When the gas-phase reaction InMe2(NEt2) → InMe2(NHEt) + C2H4 is calculated with PBE0-D3(BJ) (remark: not checked against measurements), the ΔH‡ (298 K), one step is 248.3 kJ mol⁻¹ and the one-step activation entropy at 298 K and 1 bar is -2 J/(mol K).
We ran PBE0-D3(BJ) on the gas-phase reaction Al(OtBu)3 + H2O → Al(OH)(OtBu)2 + tBuOH (remark: not checked against measurements; the saddle lies below the separated products; the reactants first form a complex; the barrier from the reactants' complex may be much higher) and found that its enthalpy of activation at 298 K (one step, relative to separated reactants) is -69.1 kJ mol⁻¹ and its Eyring activation entropy of one step at 298 K and 1 bar, with separated reactants as reference is -152 J/(mol K).
We ran CCSD(T)//PBE0-D3(BJ) on the gas-phase reaction MoCpMe(CO)3 + H2 → MoCpH(CO)3 + CH4 (remark: not checked against measurements; oxidative addition wasn't searched) and found that its enthalpy of activation at 298 K (one step, relative to separated reactants) is 201.8 kJ mol⁻¹.
When the gas-phase reaction Al(C2H5)2(CH3O) → AlH(C2H5)2 + HCHO is calculated with r²SCAN+rVV10//PBE0-D3(BJ) (remark: the same calculation in ωB97M-V missed its lab check on main-group barriers; the saddle lies below the separated products), the enthalpy of activation at 298 K for a single step is 179.6 kJ mol⁻¹.
We ran ωB97M-V//ωB97X-D3(BJ) on the gas-phase reaction Mo(CO)5 + Si(NH2)(OSiH3)3 → MoH(NHSi(OSiH3)3)(CO)5 (second reactant: a molecular model of an amino group on oxide; surface modeled: silicon oxynitride) (remark: not checked against measurements) and found that its enthalpic barrier at 298 K from infinitely separated reactants along the singlet reaction path is 73.5 kJ mol⁻¹.
We ran CCSD(T)//ωB97X-D3(BJ) on the homogeneous gas-phase protolytic reaction between TaCl$_{5}$ and HCOOH producing Ta(HCOO)Cl$_{4}$ and HCl (remark: the same calculation in ωB97M-V missed its lab check on activation energies; its basis overbinds saddles with such heavy atoms, so the barrier is probably too low) and found that its enthalpic barrier at 298 K from infinitely separated reactants along the singlet reaction path is -7.4 kJ mol⁻¹.
When the gas-phase reaction ZrMe4 + NH3 → ZrMe3(NH2) + CH4 is calculated with PBE0-D3(BJ) (remark: not checked against measurements; the barrier from the reactants' complex may be much higher), the enthalpy of activation at 298 K (one step, relative to separated reactants) is 23.2 kJ mol⁻¹ and the Eyring activation entropy of one step at 298 K and 1 bar, with separated reactants as reference is -140 J/(mol K).
When the gas-phase reaction AsH2Et → AsH + C2H6 is calculated with CCSD(T)//PBE0-D3(BJ) (remark: not checked against measurements; the products need a change of spin), the ΔH‡ (298 K), one step is 202.4 kJ mol⁻¹.
We ran ωB97M-V//PBE0-D3(BJ) on the gas-phase reaction Pb(NEtMe)2 → Pb(NHMe)(NEtMe) + C2H4 (remark: not checked against measurements) and found that its ΔH‡ (298 K), one step is 249.5 kJ mol⁻¹, its activation Gibbs energy ΔG‡ at 298 K and 1 bar for a single step is 250 kJ mol⁻¹, its activation Gibbs energy ΔG‡ at 500 K and 1 bar for a single step is 249 kJ mol⁻¹ and its activation Gibbs energy ΔG‡ at 700 K and 1 bar for a single step is 248 kJ mol⁻¹.
When the gas-phase reaction Al(NEtMe)3 → AlH(NEtMe)2 + MeN=CHMe is calculated with CCSD(T)//PBE0-D3(BJ) (remark: not checked against measurements), the ΔH‡ (298 K), one step is 162.8 kJ mol⁻¹.
We ran ωB97M-V on the gas-phase reaction W(OEt)5 → W(OH)(OEt)4 + C2H4 (remark: not checked against measurements) and found that its ΔH‡ (298 K), one step is 234.1 kJ mol⁻¹, its activation Gibbs energy ΔG‡ at 298 K and 1 bar for a single step is 236 kJ mol⁻¹, its activation Gibbs energy ΔG‡ at 500 K and 1 bar for a single step is 236 kJ mol⁻¹, its activation Gibbs energy ΔG‡ at 700 K and 1 bar for a single step is 236 kJ mol⁻¹ and its one-step activation entropy at 298 K and 1 bar is -6 J/(mol K).
We ran ωB97M(2)//PBE0-D3(BJ) on the gas-phase reaction Hdmap → CH3CHCHN(CH3)CH3 + H2O (Hdmap: 1-dimethylamino-2-propanol) (remark: the same calculation in ωB97M-V missed its lab check on main-group barriers) and found that its enthalpy of activation at 298 K for a single step is 281.3 kJ mol⁻¹.
When the gas-phase reaction Ta(NMe2)5 + HF → TaF(NMe2)4 + HNMe2 is calculated with r²SCAN-D4//PBE0-D3(BJ) (remark: not checked against measurements; the reactants first form a complex; the barrier from the reactants' complex may be much higher), the enthalpy of activation at 298 K (one step, relative to separated reactants) is -49.4 kJ mol⁻¹.
When the gas-phase abstraction Ru(PhEt)(chd) + H → Ru(cyclo[C(CH2CH2)CHCHCHCHCH])(chd) + H2 (PhEt: ethylbenzene, chd: 1,3-cyclohexadiene) is calculated with PW6B95-D3(BJ)//ωB97X-D3(BJ) (remark: the same calculation in ωB97M-V missed its lab check on activation energies), the ΔH‡(298 K) relative to separated reactants on the doublet surface is 30.5 kJ mol⁻¹.
When the gas-phase reaction NbCl5 + SiH4 → NbHCl4 + SiH3Cl is calculated with ωB97M-V//PBE0-D3(BJ) (remark: not checked against measurements), the enthalpy of activation at 298 K (one step, relative to separated reactants) is 70.6 kJ mol⁻¹, the one-step Gibbs free energy barrier at 298 K and 1 bar relative to the separated reactants is 111 kJ mol⁻¹, the one-step Gibbs free energy barrier at 500 K and 1 bar relative to the separated reactants is 140 kJ mol⁻¹ and the one-step Gibbs free energy barrier at 700 K and 1 bar relative to the separated reactants is 168 kJ mol⁻¹.
We ran ωB97M(2)//PBE0-D3(BJ) on the gas-phase reaction BH2(OiPr) → BH2(OH) + propene (remark: not checked against measurements) and found that its ΔH‡ (298 K), one step is 255.6 kJ mol⁻¹.
When the gas-phase oxidative addition IrCp(CO) + H2 → IrH2Cp(CO) is calculated with PW6B95-D3(BJ)//ωB97X-D3(BJ) (remark: the same calculation in ωB97M-V missed its lab check on activation energies; strong spin-orbit coupling is left out), the activation enthalpy ΔH‡ at 298 K for the triplet pathway from isolated reactants is 52.5 kJ mol⁻¹.
When the gas-phase reaction NiBr2 + H2 → NiHBr + HBr is calculated with ωB97M(2)//PBE0-D3(BJ) (remark: not checked against measurements; the saddle lies below the separated products; oxidative addition wasn't searched), the enthalpy of activation at 298 K (one step, relative to separated reactants) is 126.1 kJ mol⁻¹.
When the gas-phase reaction Rh(C5Me5)(CO)2 + H2 → RhH(CO)2 + C5Me5H is calculated with r²SCAN-D4//PBE0-D3(BJ) (remark: not checked against measurements; the saddle lies below the separated products; oxidative addition wasn't searched), the enthalpy of activation at 298 K (one step, relative to separated reactants) is 144.0 kJ mol⁻¹.
We ran PW6B95-D3(BJ)//ωB97X-D3(BJ) on the vapor-phase conversion of MoF$_{6}$ and SiH$_{2}$Cl$_{2}$ into MoHF$_{5}$ and SiHCl$_{2}$F by exchange of ligands (remark: not checked against measurements) and found that its enthalpic barrier at 298 K from infinitely separated reactants along the singlet reaction path is 72.9 kJ mol⁻¹.
When the gas-phase protolysis MoCp(CO)2(NO) + HCOOH → Mo(HCOO)(CO)2(NO) + CpH is calculated with r²SCAN-D4//ωB97X-D3(BJ) (remark: the same calculation in ωB97M-V missed its lab check on activation energies), the enthalpic barrier at 298 K from infinitely separated reactants along the singlet reaction path is 101.6 kJ mol⁻¹.
We ran CCSD(T)//ωB97X-D3(BJ) on the vapor-phase abstraction reaction between CuCl and CH$_{3}$ that yields a free Cu atom and CH$_{3}$Cl (remark: the same calculation in ωB97M-V missed its lab check on activation energies; a large T1 diagnostic; its basis overbinds saddles with such heavy atoms, so the barrier is probably too low) and found that its ΔH‡(298 K) relative to separated reactants on the doublet surface is 56.7 kJ mol⁻¹.
We ran r²SCAN-D4//PBE0-D3(BJ) on the gas-phase reaction AlCl2(NiPr2) → AlHCl2 + iPrN=CMe2 (remark: not checked against measurements; the saddle lies below the separated products) and found that its ΔH‡ (298 K), one step is 105.7 kJ mol⁻¹.
When the gas-phase reaction Zn(C2H5)F → ZnHF + C2H4 is calculated with PBE0-D3(BJ) (remark: the same calculation in ωB97M-V missed its lab check on main-group barriers), the enthalpy of activation at 298 K for a single step is 226.6 kJ mol⁻¹ and the ΔS‡(298 K, 1 bar), single step is -10 J/(mol K).
When the gas-phase reaction SiH3(NCO) → SiH2 + HNCO is calculated with ωB97M(2)//PBE0-D3(BJ) (remark: not checked against measurements), the ΔH‡ (298 K), one step is 335.8 kJ mol⁻¹.
We ran ωB97M-V on the gas-phase reaction Y(iPr-fmd)3 + H2O → Y(OH)(iPr-fmd)2 + HiPr-fmd (iPr-fmd: N,N'-diisopropylformamidinato) (remark: not checked against measurements; the saddle lies below the separated products; the reactants first form a complex; the barrier from the reactants' complex may be much higher) and found that its enthalpy of activation at 298 K (one step, relative to separated reactants) is -41.8 kJ mol⁻¹, its one-step Gibbs free energy barrier at 298 K and 1 bar relative to the separated reactants is 3 kJ mol⁻¹, its one-step Gibbs free energy barrier at 500 K and 1 bar relative to the separated reactants is 33 kJ mol⁻¹, its one-step Gibbs free energy barrier at 700 K and 1 bar relative to the separated reactants is 61 kJ mol⁻¹ and its Eyring activation entropy of one step at 298 K and 1 bar, with separated reactants as reference is -151 J/(mol K).
We ran r²SCAN-D4//PBE0-D3(BJ) on the gas-phase reaction Mo(thd)3 + H2 → MoH(thd)2 + Hthd (thd: 2,2,6,6-tetramethyl-3,5-heptanedionato) (remark: not checked against measurements; the saddle lies below the separated products; oxidative addition wasn't searched) and found that its enthalpy of activation at 298 K (one step, relative to separated reactants) is 132.6 kJ mol⁻¹.
When the gas-phase reaction (CH3)2NNH2 → CH3NCH2 + NH3 is calculated with optB88-vdW//PBE0-D3(BJ) (remark: the same calculation in ωB97M-V missed its lab check on main-group barriers), the enthalpy of activation at 298 K for a single step is 272.7 kJ mol⁻¹.
We ran ωB97M-V//ωB97X-D3(BJ) on the gas-phase reaction HF + Si(CH3)(OSiH3)3 → CH4 + SiF(OSiH3)3 (second reactant: a molecular model of a methyl; surface modeled: a low-k organosilicate) (remark: not checked against measurements) and found that its enthalpic barrier at 298 K from infinitely separated reactants along the singlet reaction path is 135.2 kJ mol⁻¹.
When the gas-phase reaction Zn(OtBu)2 + H2O → Zn(OH)(OtBu) + tBuOH is calculated with ωB97M-V//PBE0-D3(BJ) (remark: not checked against measurements; the saddle lies below the separated products; the reactants first form a complex; the barrier from the reactants' complex may be much higher), the enthalpy of activation at 298 K (one step, relative to separated reactants) is -24.1 kJ mol⁻¹, the one-step Gibbs free energy barrier at 298 K and 1 bar relative to the separated reactants is 24 kJ mol⁻¹, the one-step Gibbs free energy barrier at 500 K and 1 bar relative to the separated reactants is 57 kJ mol⁻¹ and the one-step Gibbs free energy barrier at 700 K and 1 bar relative to the separated reactants is 89 kJ mol⁻¹.
When the gas-phase abstraction WF6 + SiH3 → WF5 + SiH3F is calculated with CCSD(T)//ωB97X-D3(BJ) (remark: the same calculation in ωB97M-V missed its lab check on activation energies; strong spin-orbit coupling is left out; its basis overbinds saddles with such heavy atoms, so the barrier is probably too low), the ΔH‡(298 K) relative to separated reactants on the doublet surface is 35.0 kJ mol⁻¹.
We ran rev-vdW-DF2//ωB97M-V on the gas-phase reaction Ni(dmap)2 → NiH(dmap) + CH3N(CH3)CH2C(CH3)O (dmap: 1-dimethylamino-2-propoxide) (remark: the same calculation in ωB97M-V missed its lab check on main-group barriers; the saddle lies below the separated products; a ground state's spin is unsure; the products need a change of spin) and found that its enthalpy of activation at 298 K for a single step is 142.2 kJ mol⁻¹.